* cadmium orthogermanate (Cd2GeO4) (#139): PBEsol formation energy from the elements -1.18 eV/atom
* B2 TiRu (Pm-3m), +6.75% shear strain between [110] and [001]: vdW-DF3-opt2 calculated bandgap energy 0.00 eV; vs observed: unstrained TiRu (B2, Pm-3m): band gap 0 eV (a metal, no gap)
* C5H5F3GaN (P21/c): DD-RSH-CAM calculated bandgap energy 6.47 eV
* CrFeIr2 (#47): PBEsol+DMFT largest local d moment surviving at long times in the paramagnet 2.067 Bohr magnetons, largest instantaneous d-shell magnetic moment 2.531 Bohr magnetons
* Zr4TiN5 (#166): rMS-RPBEl electronic DOS in a window of about ±0.2 eV centered on the Fermi energy 0.359 states/eV per atom
* ZrTiGe2Se2 (#99): PET-MAD-S 1.6 (machine-learned potential) modulus of rigidity (Hill average) 63.74 GPa, polycrystalline Young's modulus (Hill) 157.5 GPa, elastic stiffness constant C11 173.2 GPa, elastic stiffness constant C12 68.08 GPa, elastic stiffness constant C13 63.21 GPa, elastic stiffness constant C33 160.1 GPa
* MnFeCoNi (#119): PBEsol+SOC electronic DOS in a window of about ±0.2 eV centered on the Fermi energy 1.184 states/eV per atom, maximum local spin moment 1.880 Bohr magnetons, magnitude of the largest atomic orbital magnetic moment 0.044 Bohr magnetons
* Pd4Cu5 (#71): HSEsol volume per atom 12.9 A^3/atom